Relaxed structures from a DFT study of Be on Si's site at the Si core of the basal 30° Shockley partial in SiC (P63mc)

They can include metastable forms and reference structures, such as a clean host or a free molecule. Learned potentials proposed many of the starting structures, and made any amorphous part.

The defect in the dipole's cell (BeC448Si447, charge -1, net moment 1 μB), relaxed in r2SCAN:
896
Lattice="19.1785 -20.1684 -0.681 18.2296 20.1684 0.7312 0 0 12.3107" pbc="T T T"
C 20.72 -0.305 0.017
Si 11.871 0.264 0.048
Si 17.153 0.311 0.036
Si 20.832 -2.189 0.146
C 15.398 -0.33 0.09
C 17.268 -17.957 0.187
Si 20.833 -17.332 0.193
C 20.887 -15.442 0.247
C 20.901 -5.352 0.247
Si 19.112 -4.724 0.233
C 19.059 -2.831 0.163
C 24.443 -2.792 0.194
Si 15.497 -2.218 0.196
Si 26.209 -2.099 0.22
C 15.552 -15.434 0.281
Si 19.112 -14.808 0.257
C 19.141 -12.913 0.289
C 24.502 -12.927 0.314
Si 15.584 -12.288 0.323
Si 20.926 -12.288 0.291
C 15.593 -10.403 0.324
C 20.933 -10.398 0.303
Si 17.37 -9.77 0.302
Si 22.715 -9.76 0.325
C 17.363 -7.879 0.286
C 22.708 -7.861 0.32
Si 15.585 -7.26 0.3
Si 20.922 -7.239 0.287
C 15.565 -5.375 0.273
Si 13.785 -4.755 0.312
Si 24.477 -4.68 0.286
C 13.745 -2.862 0.277
Si 10.251 -2.318 0.338
C 13.806 -12.903 0.362
C 10.258 -10.391 0.426
C 26.288 -10.405 0.386
Si 12.037 -9.775 0.375
C 12.034 -7.892 0.356
Si 10.254 -7.286 0.417
Si 26.284 -7.208 0.395
C 10.25 -5.413 0.422
C 26.281 -5.302 0.364
Si 28.071 -9.768 0.452
C 28.067 -7.857 0.478
Si 8.48 -4.785 0.495
Si 29.89 -4.699 0.542
C 8.487 -2.906 0.535
C 31.672 -5.35 0.595
C 29.935 -2.8 0.598
Si 4.997 -2.222 0.649
Si 8.668 0.247 0.591
C 3.219 -2.844 0.664
Si 31.745 -2.192 0.685
C 5.072 -0.328 0.747
C 31.868 -0.296 0.827
Si 3.323 0.312 0.775
Si 35.417 0.321 0.833
Si 30.13 0.355 0.889
C 3.424 2.202 0.871
Si 7.05 2.787 0.937
C 8.848 2.114 0.989
C 30.205 2.246 1.015
Si 33.737 2.845 0.955
C 7.09 4.684 0.995
Si 5.303 5.338 0.963
Si 7.112 7.861 1.041
Si 28.475 2.956 1.137
Si 10.7 5.296 1.123
Si 32.016 5.375 1.065
C 10.69 7.21 1.124
C 28.486 4.816 1.16
Si 26.701 5.415 1.241
C 26.709 7.298 1.232
Si 12.473 7.852 1.207
Si 28.485 7.902 1.171
C 12.465 9.753 1.216
Si 24.926 10.398 1.227
C 24.929 12.281 1.223
Si 12.471 12.923 1.247
C 24.991 2.283 1.302
C 12.498 4.683 1.26
C 23.175 4.763 1.322
Si 16.081 5.348 1.329
Si 21.407 5.373 1.344
C 16.053 7.246 1.284
C 21.381 7.269 1.31
Si 17.829 7.875 1.305
Si 23.154 7.894 1.285
C 17.818 9.766 1.293
C 23.149 9.778 1.266
Si 14.249 10.389 1.262
Si 19.597 10.399 1.292
C 14.253 12.291 1.281
C 19.603 12.293 1.299
Si 17.827 12.915 1.307
Si 23.159 12.908 1.269
C 17.851 14.805 1.338
C 23.174 14.792 1.3
Si 16.079 15.438 1.337
Si 21.409 15.431 1.336
Be 25.051 0.41 1.413
C 14.342 2.189 1.425
C 19.708 2.216 1.432
Si 12.527 2.785 1.355
Si 17.925 2.835 1.43
Si 23.252 2.856 1.37
C 17.866 4.727 1.36
C 16.13 17.334 1.397
Si 17.919 17.964 1.414
C 23.37 -0.284 1.54
Si 19.822 0.319 1.541
C 18 19.859 1.492
C 18.064 -0.32 1.579
Si 14.457 0.298 1.603
C 19.929 -17.959 1.717
Si 18.165 -17.328 1.735
C 16.398 -2.845 1.734
C 21.743 -2.82 1.702
Si 18.158 -2.207 1.689
Si 23.524 -2.122 1.695
C 12.665 -0.352 1.696
C 18.215 -15.439 1.79
Si 16.445 -14.805 1.82
Si 21.792 -14.814 1.796
C 21.819 -12.916 1.828
Si 18.252 -12.289 1.833
C 18.261 -10.401 1.839
Si 20.04 -9.765 1.839
C 14.696 -7.881 1.847
C 20.032 -7.871 1.827
Si 18.251 -7.25 1.818
C 18.229 -5.363 1.783
C 23.585 -5.334 1.824
Si 16.446 -4.737 1.794
Si 21.79 -4.705 1.78
C 27.203 -2.73 1.831
Si 12.832 -2.234 1.808
C 16.471 -12.913 1.852
Si 12.922 -12.277 1.911
Si 23.607 -12.292 1.851
C 12.928 -10.398 1.905
C 23.61 -10.397 1.87
Si 14.703 -9.771 1.866
Si 25.394 -9.758 1.915
C 25.389 -7.85 1.923
Si 12.915 -7.266 1.883
Si 23.6 -7.224 1.864
C 12.896 -5.379 1.868
Si 11.116 -4.758 1.944
Si 27.186 -4.651 1.91
Si 9.364 -9.776 1.974
C 9.363 -7.898 1.962
Si 7.59 -7.277 2.022
Si 28.964 -7.223 2.034
C 7.598 -5.4 2.045
C 11.069 -2.832 1.951
C 28.974 -5.32 2.051
Si 5.838 -4.75 2.104
Si 7.665 -2.26 2.117
Si 29.026 -2.164 2.132
Si 32.578 -4.722 2.157
C 5.876 -2.856 2.162
C 32.628 -2.824 2.222
Si 2.346 -2.209 2.214
C 7.826 -0.368 2.195
Si 34.426 -2.201 2.262
C 2.417 -0.314 2.291
Si 0.664 0.319 2.313
Si 6.025 0.287 2.276
C 29.214 -0.28 2.398
C 34.514 -0.306 2.359
Si 32.752 0.33 2.391
C 6.125 2.174 2.444
Si 4.343 2.82 2.428
Si 27.54 0.527 2.457
C 32.842 2.22 2.489
C 4.394 4.712 2.486
Si 9.783 2.726 2.62
Si 31.089 2.863 2.557
C 9.792 4.645 2.626
C 31.124 4.751 2.609
Si 8.001 5.309 2.559
C 8.008 7.22 2.585
C 27.599 2.351 2.685
Si 29.364 5.413 2.689
C 29.376 7.293 2.701
Si 9.793 7.849 2.653
C 9.787 9.754 2.68
Si 11.569 10.392 2.746
Si 25.814 2.9 2.792
C 25.827 4.794 2.803
Si 13.398 5.328 2.801
Si 24.053 5.393 2.842
C 13.376 7.23 2.761
C 24.043 7.285 2.822
Si 15.155 7.865 2.811
Si 20.494 7.884 2.846
Si 25.817 7.9 2.777
C 15.144 9.759 2.807
C 20.485 9.772 2.83
C 25.816 9.778 2.758
Si 16.926 10.394 2.829
Si 22.262 10.401 2.809
C 11.569 12.299 2.772
C 16.931 12.292 2.842
C 22.267 12.291 2.811
Si 15.151 12.915 2.83
Si 20.495 12.914 2.839
C 11.608 2.135 2.897
C 22.358 2.233 2.93
C 15.192 4.713 2.869
C 20.527 4.738 2.895
Si 18.749 5.359 2.891
C 18.72 7.256 2.851
C 15.176 14.808 2.86
C 20.516 14.802 2.869
Si 18.748 15.436 2.886
C 18.793 17.33 2.943
Si 22.48 0.33 3.023
C 17.04 2.206 2.978
Si 15.244 2.823 2.952
Si 20.588 2.844 2.953
C 15.407 -0.334 3.134
C 20.707 -0.306 3.102
C 26.099 -0.287 3.101
Si 17.157 0.31 3.092
C 19.055 -2.832 3.243
Si 20.827 -2.191 3.213
C 17.267 -17.957 3.264
Si 20.835 -17.333 3.268
C 20.887 -15.443 3.324
Si 19.113 -14.809 3.334
C 15.565 -5.375 3.347
C 20.899 -5.353 3.324
Si 19.111 -4.724 3.31
C 13.745 -2.867 3.334
C 24.455 -2.789 3.272
Si 15.497 -2.222 3.26
Si 26.244 -2.114 3.309
Si 11.795 0.254 3.296
C 15.552 -15.434 3.358
C 13.806 -12.904 3.438
C 19.141 -12.914 3.367
C 24.5 -12.924 3.391
Si 15.585 -12.288 3.398
Si 20.926 -12.288 3.368
C 15.593 -10.403 3.399
C 20.933 -10.398 3.38
Si 17.37 -9.771 3.379
Si 22.715 -9.761 3.402
C 12.034 -7.892 3.433
C 17.364 -7.879 3.362
C 22.707 -7.863 3.398
Si 15.585 -7.26 3.377
Si 20.921 -7.24 3.364
C 26.283 -5.304 3.442
Si 13.786 -4.758 3.385
Si 24.48 -4.68 3.359
C 10.257 -10.39 3.504
C 26.288 -10.405 3.463
Si 12.037 -9.775 3.451
Si 28.071 -9.768 3.529
Si 10.254 -7.287 3.485
Si 26.285 -7.209 3.472
C 10.249 -5.416 3.492
C 28.068 -7.858 3.555
Si 8.477 -4.791 3.584
Si 29.887 -4.698 3.623
C 8.475 -2.917 3.646
Si 10.231 -2.317 3.598
C 31.67 -5.349 3.673
C 3.219 -2.844 3.735
C 29.927 -2.796 3.684
Si 4.999 -2.222 3.718
Si 31.736 -2.188 3.766
C 5.082 -0.327 3.791
Si 3.328 0.312 3.832
Si 8.595 0.262 3.841
C 31.835 -0.292 3.913
Si 35.417 0.321 3.909
C 3.427 2.202 3.946
Si 30.071 0.359 3.981
Si 7.036 2.802 4.022
Si 33.736 2.846 4.032
Si 5.3 5.343 4.042
C 8.812 2.138 4.085
C 30.193 2.242 4.096
C 7.082 4.694 4.075
Si 32.016 5.374 4.141
Si 7.111 7.861 4.119
C 10.219 -0.507 4.16
Si 28.456 2.921 4.216
C 28.48 4.797 4.237
Si 10.701 5.296 4.197
C 10.691 7.21 4.201
Si 28.485 7.904 4.248
C 12.504 4.688 4.331
Si 26.704 5.412 4.315
C 26.71 7.296 4.311
Si 12.474 7.852 4.284
C 12.465 9.752 4.294
C 23.149 9.778 4.343
Si 14.248 10.39 4.339
Si 24.926 10.399 4.304
C 24.929 12.282 4.299
Si 12.47 12.924 4.325
Si 23.159 12.908 4.345
C 24.993 2.259 4.389
Si 12.54 2.795 4.427
Si 23.223 2.858 4.443
C 17.865 4.725 4.439
C 23.181 4.755 4.401
Si 16.079 5.347 4.407
Si 21.407 5.371 4.42
C 16.052 7.245 4.362
C 21.384 7.266 4.387
Si 17.829 7.875 4.383
Si 23.154 7.895 4.361
C 17.817 9.766 4.37
Si 19.597 10.398 4.37
C 14.252 12.291 4.359
C 19.603 12.293 4.377
Si 17.827 12.915 4.385
C 17.851 14.805 4.416
C 23.174 14.793 4.373
Si 16.079 15.438 4.414
Si 21.41 15.431 4.411
Si 25.111 0.361 4.493
C 14.359 2.191 4.497
C 19.705 2.217 4.51
Si 17.921 2.834 4.508
C 16.13 17.334 4.473
Si 17.919 17.964 4.492
C 23.361 -0.29 4.6
Si 19.807 0.319 4.616
C 17.999 19.859 4.57
C 18.045 -0.319 4.661
Si 14.541 0.297 4.665
C 19.932 -17.96 4.794
Si 18.165 -17.33 4.811
C 16.386 -2.842 4.813
C 21.737 -2.82 4.776
Si 18.15 -2.207 4.767
Si 23.512 -2.169 4.764
C 12.85 -0.367 4.753
C 18.215 -15.44 4.867
Si 16.445 -14.805 4.897
Si 21.789 -14.811 4.874
C 16.471 -12.912 4.93
C 21.817 -12.914 4.906
Si 18.252 -12.289 4.91
Si 23.606 -12.293 4.929
C 18.26 -10.401 4.917
C 23.61 -10.397 4.948
Si 14.708 -9.777 4.944
Si 20.04 -9.766 4.917
C 14.707 -7.893 4.925
C 20.031 -7.871 4.904
Si 18.249 -7.25 4.895
Si 23.599 -7.227 4.94
C 12.93 -5.418 4.945
C 18.225 -5.363 4.861
C 23.584 -5.336 4.899
Si 16.441 -4.736 4.872
Si 21.788 -4.712 4.855
C 27.201 -2.753 4.921
Si 12.877 -2.261 4.882
Si 12.922 -12.276 4.988
C 12.929 -10.397 4.983
Si 25.394 -9.759 4.993
C 9.366 -7.891 5.04
C 25.389 -7.85 5.001
Si 12.932 -7.286 4.961
Si 11.156 -4.838 5.018
Si 27.187 -4.662 4.993
C 11.169 -3.008 5.021
Si 9.365 -9.772 5.052
Si 7.588 -7.279 5.101
Si 28.965 -7.226 5.112
C 7.59 -5.405 5.125
C 28.975 -5.325 5.13
Si 5.829 -4.756 5.183
Si 32.579 -4.722 5.233
C 5.843 -2.869 5.242
Si 7.603 -2.252 5.199
Si 29.011 -2.154 5.221
C 32.632 -2.826 5.296
Si 2.353 -2.209 5.291
Si 34.427 -2.201 5.337
C 7.614 -0.358 5.295
C 2.436 -0.313 5.367
C 34.517 -0.305 5.43
Si 0.672 0.318 5.389
Si 5.928 0.303 5.367
C 29.152 -0.264 5.5
Si 32.759 0.331 5.458
C 6.1 2.188 5.524
Si 4.333 2.832 5.508
C 32.842 2.221 5.563
Si 31.087 2.863 5.63
C 4.388 4.72 5.564
Si 8.003 5.31 5.636
Si 9.801 2.74 5.688
C 9.797 4.652 5.702
C 31.124 4.751 5.684
C 8.008 7.221 5.663
Si 9.794 7.848 5.731
C 27.585 2.369 5.771
Si 29.366 5.416 5.757
C 13.374 7.228 5.84
C 29.377 7.294 5.774
C 9.788 9.753 5.758
C 25.816 9.78 5.835
Si 11.57 10.392 5.823
C 11.57 12.298 5.85
C 10.245 -0.515 5.9
Si 25.827 2.923 5.893
C 15.19 4.712 5.95
C 25.821 4.797 5.878
Si 13.395 5.325 5.882
Si 24.05 5.397 5.922
C 18.722 7.256 5.928
C 24.042 7.285 5.899
Si 15.155 7.864 5.889
Si 20.496 7.883 5.924
Si 25.817 7.903 5.853
C 15.143 9.758 5.884
C 20.486 9.771 5.908
Si 16.925 10.393 5.907
Si 22.263 10.402 5.887
C 16.931 12.291 5.919
C 22.268 12.293 5.888
Si 15.152 12.915 5.907
Si 20.496 12.915 5.916
C 15.177 14.808 5.937
C 20.517 14.803 5.946
C 11.639 2.154 5.957
C 22.36 2.23 6.012
Si 15.24 2.822 6.033
Si 20.583 2.844 6.033
C 20.529 4.737 5.973
Si 18.749 5.359 5.969
Si 18.749 15.436 5.963
C 18.797 17.332 6.02
C 25.936 -0.287 6.074
Si 22.463 0.334 6.118
Si 27.574 0.548 6.131
C 17.037 2.206 6.061
C 15.398 -0.33 6.246
C 20.709 -0.311 6.174
Si 11.871 0.264 6.204
Si 17.152 0.311 6.191
C 17.267 -17.957 6.34
Si 20.833 -17.332 6.348
C 19.055 -2.833 6.318
Si 20.824 -2.197 6.293
C 15.551 -15.434 6.435
C 20.886 -15.442 6.402
Si 19.112 -14.808 6.412
C 19.141 -12.913 6.444
Si 20.925 -12.288 6.446
C 17.364 -7.879 6.441
Si 20.921 -7.241 6.442
C 15.565 -5.375 6.429
C 20.899 -5.353 6.402
Si 19.109 -4.726 6.387
Si 24.473 -4.694 6.439
C 13.745 -2.862 6.432
C 24.432 -2.803 6.351
Si 15.496 -2.218 6.351
Si 26.206 -2.137 6.364
C 13.806 -12.904 6.516
C 24.502 -12.927 6.469
Si 15.584 -12.288 6.478
C 15.593 -10.403 6.479
C 20.933 -10.398 6.459
C 26.288 -10.405 6.541
Si 12.037 -9.775 6.53
Si 17.37 -9.771 6.457
Si 22.715 -9.761 6.48
C 12.034 -7.892 6.512
C 22.707 -7.862 6.476
Si 15.585 -7.26 6.455
C 26.28 -5.306 6.523
Si 13.785 -4.755 6.468
Si 10.252 -2.318 6.493
C 10.258 -10.391 6.581
Si 28.071 -9.768 6.607
C 28.067 -7.858 6.633
Si 10.254 -7.286 6.572
Si 26.284 -7.212 6.552
C 10.25 -5.413 6.577
Si 8.48 -4.785 6.651
Si 29.892 -4.699 6.698
C 8.487 -2.906 6.691
Si 8.668 0.247 6.747
C 31.673 -5.351 6.75
C 3.219 -2.844 6.819
C 29.939 -2.802 6.756
Si 4.997 -2.222 6.804
Si 31.748 -2.192 6.84
C 5.072 -0.327 6.903
Si 3.323 0.312 6.93
C 31.875 -0.296 6.982
Si 30.133 0.344 7.05
Si 35.415 0.321 6.984
C 3.424 2.202 7.027
C 8.848 2.114 7.144
Si 7.05 2.787 7.093
Si 33.735 2.845 7.108
Si 5.303 5.338 7.119
C 30.199 2.242 7.171
C 7.09 4.684 7.151
Si 32.015 5.374 7.218
Si 7.112 7.861 7.196
Si 28.473 2.967 7.289
C 28.489 4.826 7.314
Si 10.7 5.296 7.278
C 10.69 7.21 7.28
Si 28.486 7.902 7.325
C 12.498 4.683 7.415
Si 26.706 5.417 7.394
C 16.053 7.246 7.44
C 26.708 7.298 7.386
Si 12.473 7.852 7.362
Si 23.155 7.895 7.44
C 12.465 9.752 7.372
C 17.818 9.766 7.448
C 23.149 9.777 7.421
Si 14.249 10.389 7.417
Si 19.597 10.398 7.448
Si 24.926 10.398 7.382
C 14.253 12.291 7.437
C 24.929 12.281 7.378
Si 12.472 12.923 7.403
Si 23.158 12.908 7.424
C 24.999 2.253 7.475
Si 12.527 2.785 7.511
Si 23.224 2.861 7.532
C 17.867 4.726 7.516
C 23.183 4.754 7.48
Si 16.08 5.348 7.485
Si 21.406 5.37 7.5
C 21.384 7.265 7.466
Si 17.83 7.875 7.46
C 19.603 12.293 7.454
Si 17.827 12.915 7.463
C 17.851 14.805 7.493
C 23.174 14.792 7.455
Si 16.079 15.438 7.491
Si 21.409 15.431 7.491
C 16.129 17.335 7.55
Si 25.072 0.351 7.612
C 14.342 2.189 7.58
C 19.709 2.216 7.589
Si 17.923 2.835 7.586
Si 17.919 17.964 7.568
C 17.998 19.859 7.645
C 18.064 -0.321 7.736
C 23.342 -0.297 7.696
Si 19.817 0.32 7.699
Si 18.157 -2.208 7.846
Si 14.457 0.298 7.759
C 19.929 -17.959 7.872
Si 18.164 -17.329 7.889
C 18.214 -15.44 7.945
C 18.228 -5.364 7.939
Si 16.445 -4.738 7.95
Si 21.785 -4.714 7.935
C 16.397 -2.845 7.89
C 21.732 -2.822 7.857
Si 23.505 -2.179 7.854
C 12.665 -0.352 7.851
Si 16.445 -14.805 7.974
Si 21.792 -14.815 7.951
C 16.471 -12.913 8.007
C 21.819 -12.916 7.983
Si 18.252 -12.289 7.988
Si 23.606 -12.293 8.006
C 18.261 -10.401 7.995
C 23.61 -10.397 8.026
Si 14.703 -9.771 8.021
Si 20.04 -9.766 7.994
C 14.696 -7.88 8.003
C 20.032 -7.871 7.982
Si 12.915 -7.266 8.039
Si 18.25 -7.25 7.974
Si 23.598 -7.228 8.02
C 12.896 -5.379 8.023
C 23.583 -5.335 7.981
C 27.207 -2.722 7.985
Si 12.832 -2.234 7.964
Si 12.923 -12.276 8.066
C 12.928 -10.398 8.06
Si 9.364 -9.776 8.129
Si 25.394 -9.759 8.071
C 9.363 -7.899 8.117
C 25.388 -7.851 8.079
Si 11.116 -4.758 8.099
Si 27.188 -4.653 8.066
C 11.069 -2.832 8.107
Si 7.59 -7.277 8.177
Si 28.965 -7.224 8.19
C 7.598 -5.4 8.2
C 28.976 -5.32 8.207
Si 5.838 -4.75 8.26
Si 32.579 -4.722 8.312
C 5.876 -2.856 8.318
Si 7.665 -2.26 8.272
Si 29.047 -2.162 8.296
C 32.632 -2.825 8.377
Si 2.346 -2.209 8.369
Si 34.429 -2.201 8.417
C 7.826 -0.367 8.35
C 2.417 -0.313 8.446
Si 6.025 0.287 8.431
C 34.52 -0.306 8.513
Si 0.663 0.319 8.467
Si 32.762 0.33 8.545
Si 27.631 0.549 8.503
C 29.275 -0.294 8.597
C 6.125 2.174 8.599
C 32.845 2.22 8.642
Si 4.343 2.82 8.583
C 4.394 4.712 8.642
Si 31.091 2.863 8.71
Si 8.001 5.309 8.715
C 8.008 7.22 8.741
Si 9.783 2.726 8.775
C 9.792 4.645 8.781
C 31.125 4.751 8.763
Si 29.368 5.417 8.844
Si 9.793 7.849 8.809
C 9.787 9.754 8.836
C 27.621 2.37 8.857
C 13.376 7.23 8.916
C 29.377 7.295 8.856
Si 25.818 7.902 8.932
C 25.816 9.778 8.913
Si 11.569 10.392 8.901
C 11.57 12.299 8.927
Si 25.848 2.916 8.987
C 15.192 4.713 9.024
C 25.829 4.793 8.953
Si 13.398 5.328 8.956
Si 18.749 5.359 9.048
Si 24.054 5.394 9.003
C 18.721 7.255 9.006
C 24.044 7.283 8.977
Si 15.156 7.865 8.967
Si 20.495 7.883 9.003
C 15.144 9.759 8.962
C 20.486 9.771 8.985
Si 16.926 10.394 8.984
Si 22.262 10.401 8.965
C 16.931 12.291 8.997
C 22.267 12.291 8.966
Si 15.152 12.915 8.985
Si 20.495 12.914 8.994
C 15.178 14.808 9.015
C 20.516 14.802 9.024
Si 18.748 15.436 9.041
C 11.608 2.135 9.053
C 17.039 2.206 9.134
C 22.36 2.231 9.092
Si 15.243 2.823 9.108
Si 20.583 2.845 9.114
C 20.529 4.737 9.051
C 18.793 17.33 9.098
C 26.058 -0.24 9.164
Si 17.157 0.31 9.25
Si 22.462 0.335 9.224
C 15.407 -0.334 9.29
C 20.709 -0.31 9.26
C 17.268 -17.957 9.419
Si 20.834 -17.333 9.423
C 19.055 -2.832 9.399
C 24.452 -2.786 9.426
Si 15.497 -2.222 9.416
Si 20.824 -2.195 9.378
C 15.552 -15.434 9.513
C 20.887 -15.443 9.479
Si 19.112 -14.809 9.489
C 19.141 -12.914 9.522
C 24.5 -12.924 9.547
Si 20.926 -12.288 9.523
C 20.933 -10.398 9.536
Si 17.37 -9.771 9.534
C 17.364 -7.879 9.517
Si 15.585 -7.26 9.532
Si 20.92 -7.241 9.521
C 15.565 -5.375 9.503
C 20.899 -5.352 9.482
Si 13.786 -4.758 9.54
Si 19.109 -4.725 9.467
Si 24.48 -4.684 9.518
C 13.745 -2.867 9.489
Si 26.238 -2.111 9.453
Si 11.795 0.254 9.452
C 13.806 -12.903 9.594
Si 15.585 -12.288 9.554
C 15.593 -10.403 9.554
C 26.288 -10.405 9.619
Si 12.037 -9.775 9.606
Si 22.715 -9.761 9.559
C 12.035 -7.892 9.589
C 22.707 -7.862 9.555
Si 10.254 -7.287 9.641
Si 26.285 -7.209 9.628
C 10.249 -5.416 9.647
C 26.283 -5.301 9.596
C 10.258 -10.389 9.66
Si 28.071 -9.768 9.684
C 28.067 -7.857 9.71
Si 8.477 -4.791 9.74
C 31.672 -5.351 9.828
Si 29.891 -4.702 9.78
C 8.475 -2.917 9.801
C 29.937 -2.805 9.843
Si 10.231 -2.317 9.753
C 3.219 -2.844 9.891
Si 4.999 -2.222 9.874
Si 31.746 -2.188 9.924
C 5.081 -0.327 9.946
Si 3.327 0.312 9.987
Si 8.595 0.262 9.996
C 31.867 -0.294 10.076
Si 35.419 0.321 10.065
Si 30.114 0.355 10.137
C 3.426 2.201 10.101
C 8.812 2.138 10.241
Si 7.036 2.802 10.178
Si 33.738 2.846 10.186
C 7.082 4.694 10.23
Si 5.3 5.343 10.197
C 10.219 -0.507 10.315
C 30.209 2.242 10.254
Si 32.016 5.375 10.297
Si 7.111 7.861 10.274
Si 28.477 2.931 10.376
C 28.487 4.804 10.396
Si 10.701 5.296 10.352
C 10.691 7.21 10.356
Si 12.474 7.852 10.439
Si 28.486 7.905 10.404
C 12.465 9.752 10.449
C 12.504 4.688 10.486
Si 26.708 5.415 10.475
C 16.052 7.245 10.518
C 21.384 7.266 10.543
C 26.711 7.298 10.462
Si 17.829 7.874 10.538
Si 23.155 7.895 10.518
C 17.818 9.765 10.525
C 23.15 9.778 10.498
Si 14.249 10.389 10.495
Si 19.597 10.398 10.525
Si 24.927 10.399 10.46
C 14.253 12.29 10.514
C 19.603 12.293 10.532
C 24.929 12.282 10.454
Si 12.471 12.922 10.481
Si 17.827 12.915 10.541
Si 23.159 12.908 10.5
C 23.174 14.793 10.528
C 25.005 2.267 10.55
Si 12.54 2.795 10.582
Si 23.228 2.86 10.615
C 17.865 4.725 10.594
C 23.184 4.755 10.557
Si 16.079 5.347 10.563
Si 21.408 5.371 10.579
C 17.852 14.805 10.571
Si 16.08 15.438 10.569
Si 21.409 15.431 10.566
C 16.131 17.334 10.629
Si 17.92 17.964 10.647
Si 25.136 0.376 10.706
C 14.359 2.191 10.652
C 19.706 2.216 10.667
Si 17.921 2.833 10.665
C 18.001 19.859 10.726
C 18.047 -0.318 10.815
C 23.383 -0.286 10.765
Si 14.541 0.297 10.821
Si 19.811 0.32 10.784
C 19.932 -17.96 10.95
C 21.742 -2.816 10.933
Si 18.151 -2.206 10.925
Si 23.519 -2.165 10.934
C 12.849 -0.367 10.908
Si 18.165 -17.33 10.968
C 18.215 -15.44 11.023
Si 21.789 -14.811 11.029
C 18.225 -5.363 11.017
Si 16.441 -4.736 11.028
Si 21.789 -4.709 11.013
C 16.387 -2.841 10.969
Si 12.877 -2.261 11.038
Si 16.445 -14.805 11.053
C 16.471 -12.912 11.085
C 21.817 -12.914 11.061
Si 12.923 -12.276 11.144
Si 18.252 -12.289 11.066
Si 23.606 -12.293 11.084
C 12.929 -10.397 11.138
C 18.26 -10.401 11.073
C 23.61 -10.397 11.104
Si 14.708 -9.777 11.099
Si 20.04 -9.766 11.072
Si 25.394 -9.758 11.148
C 14.707 -7.893 11.08
C 20.031 -7.871 11.06
Si 12.932 -7.286 11.116
Si 18.249 -7.25 11.052
Si 23.6 -7.224 11.097
C 12.929 -5.418 11.1
C 23.586 -5.332 11.056
Si 27.186 -4.653 11.145
C 27.199 -2.735 11.067
Si 9.366 -9.772 11.208
C 9.366 -7.89 11.195
C 25.389 -7.849 11.156
Si 11.156 -4.838 11.173
C 11.169 -3.008 11.176
Si 7.588 -7.279 11.256
Si 28.964 -7.225 11.268
C 7.59 -5.405 11.28
C 28.974 -5.324 11.285
Si 5.829 -4.756 11.338
Si 32.58 -4.724 11.39
C 5.843 -2.869 11.397
Si 7.603 -2.252 11.354
Si 2.353 -2.209 11.447
Si 29.016 -2.156 11.369
C 32.635 -2.828 11.454
Si 34.43 -2.202 11.495
C 7.614 -0.358 11.45
C 2.436 -0.313 11.523
Si 0.672 0.317 11.545
Si 5.928 0.303 11.523
C 29.178 -0.262 11.641
C 34.525 -0.306 11.591
Si 32.77 0.331 11.618
C 6.1 2.188 11.679
C 32.849 2.221 11.721
Si 4.332 2.832 11.663
C 4.388 4.72 11.72
Si 9.801 2.74 11.843
Si 31.097 2.866 11.787
C 31.127 4.753 11.841
Si 8.003 5.31 11.791
C 8.008 7.221 11.818
C 27.594 2.365 11.927
C 9.797 4.652 11.858
Si 29.368 5.417 11.918
C 29.377 7.295 11.932
Si 9.793 7.848 11.886
C 9.788 9.754 11.913
C 25.828 4.804 12.026
Si 13.396 5.325 12.037
C 13.374 7.228 11.995
Si 15.155 7.864 12.045
Si 25.818 7.902 12.009
C 15.143 9.758 12.04
C 25.817 9.78 11.991
Si 11.57 10.392 11.979
Si 22.263 10.402 12.042
C 11.57 12.298 12.005
C 22.268 12.293 12.043
C 10.245 -0.515 12.056
C 11.639 2.154 12.112
Si 25.814 2.921 12.087
C 15.19 4.713 12.105
C 20.528 4.737 12.128
Si 18.75 5.359 12.124
Si 24.053 5.397 12.083
C 18.721 7.256 12.084
C 24.043 7.287 12.054
Si 20.495 7.884 12.08
C 20.486 9.772 12.062
Si 16.926 10.393 12.062
C 16.931 12.291 12.075
Si 15.152 12.915 12.063
Si 20.496 12.915 12.071
C 15.178 14.807 12.093
C 20.518 14.803 12.102
Si 18.749 15.436 12.119
C 26.004 -0.275 12.231
Si 27.589 0.545 12.154
C 17.037 2.206 12.216
C 22.361 2.23 12.167
Si 15.24 2.822 12.188
Si 20.591 2.842 12.19
C 18.797 17.332 12.176
Si 22.502 0.329 12.321
